RuAu₃ (space group Pm3̄m); PBEsol (remark: doubtful); average DOS within approximately ±0.2 eV of the Fermi level: 1.446 states/eV per atom
MgHfCuZn (space group F4̄3m); LDA; average DOS within approximately ±0.2 eV of the Fermi level: 0.409 states/eV per atom; average band velocity magnitude at EF: 6.178 10⁵ m/s
Zr₂HgN (space group Cmcm), in the Zr₂ZnN lattice; r2SCAN; average DOS within approximately ±0.2 eV of the Fermi level: 0.426 states/eV per atom
Ru₂Al₃ (space group I4/mmm), [100] axis strained uniaxially by +1%; PBEsol; average DOS within approximately ±0.2 eV of the Fermi level: 0.276 states/eV per atom; strain energy: 1.080 meV per atom; stress along the uniaxial loading direction (positive for tension): 2.614 GPa
MoRu (space group Pmma); N12; average DOS within approximately ±0.2 eV of the Fermi level: 1.226 states/eV per atom; average band velocity magnitude at EF: 3.661 10⁵ m/s
Al₂PtPd (space group P4/mmm), in the Mg₂PtPd lattice; HSE12s; average DOS within approximately ±0.2 eV of the Fermi level: 0.332 states/eV per atom; average band velocity magnitude at EF: 9.030 10⁵ m/s
WRu₂Ag (space group Cmcm); TM; average DOS within approximately ±0.2 eV of the Fermi level: 1.000 states/eV per atom
Fe₂Rh (space group Fd3̄m); PBEsol+SOC; average DOS within approximately ±0.2 eV of the Fermi level: 1.426 states/eV per atom; highest spin magnetic moment among all atomic sites: 1.882 μ_B; largest magnitude of the atomic orbital moment μL: 0.035 μ_B
MnSF (space group P3m1); LDA (remark: not the ground state); average DOS within approximately ±0.2 eV of the Fermi level: 0.554 states/eV per atom; average band velocity magnitude at EF: 2.056 10⁵ m/s; spin polarization near the Fermi level: 58.97 %; highest spin magnetic moment among all atomic sites: 3.506 μ_B
Nb₆RhAu (space group Pm3̄); PBEsol; average DOS within approximately ±0.2 eV of the Fermi level: 0.964 states/eV per atom; Voigt–Reuss–Hill shear modulus: 87.05 GPa; Hill Young's modulus EH: 229.5 GPa; elastic constant C11: 391.4 GPa; elastic constant C12: 120.0 GPa; elastic constant C44: 64.17 GPa
Hf2Nb2VN5 (space group P3m1); rSCAN; average DOS within approximately ±0.2 eV of the Fermi level: 0.351 states/eV per atom
Sn₂Ge₅C (space group Cmm2), (100) plane strained biaxially by +0.8%; HSE06; average DOS within approximately ±0.2 eV of the Fermi level: 0.074 states/eV per atom; strain energy: 1.455 meV per atom; mean biaxial stress (tension positive): 1.270 GPa